polar orthorhombic (Pca21) Hf0.5Zr0.5O2 with Ho on 6.25% of the cation sites and compensating vacancies on 1.56% of the O sites, stress-free, one quasi-random Hf15Zr15Ho2O63 cell, uniform polarization reversal with the polar and spacer layers swapping roles by GGA-PBEsol (remark: not checked against measurements) => polarization reversal barrier 46.3 meV per formula unit, energy of the switched state referenced to the as-built state, dopants staying on the same sites 16.5 meV per formula unit, spontaneous polarisation along c, taken as half the switched charge 49.1 μC cm⁻²
H-terminated Si(110) except at the reaction site, reaction H2O(g) → OH* + H* (dissociative adsorption) at two top atoms that face each other across a trough (bare Si and bare Si), 1.25 nm² cell by RPBE//r2SCAN+rVV10 (remark: not checked against measurements) => energy of adsorption before reaction, with negative values for bound states 0.02 eV, overall reaction energy, from the separated reactants to the product -2.39 eV
Al(CH₃)₂ adsorbate on the Al termination of RuAl(100) with an existing PF₃ adlayer (1.9 PF₃ nm⁻²), 1.07 nm² cell by RPBE//rev-vdW-DF2 (remark: the same calculation in rev-vdW-DF2 missed its lab check on clean surfaces) => formation energy referenced to solid Al and gas-phase CH₄ and H₂ 1.12 eV, ΔE_ads relative to the clean surface (positive = weaker adsorption) -0.34 eV
m-zirconia, vacant O site complexed with Si incorporated on the Zr sublattice, charge +1, spin 1/2, on the O site with 3 Zr at a mean 2.09 Å, about C1 symmetry, nucleus: Si with 4 O at 1.66 to 1.70 Å, part of the defect, 3.36 Å from the atom with the most spin by PBEsol on HSE06 geometries (remark: this charge is never the stable one) => integrated spin magnetization in the atom's Voronoi volume 0.011 electrons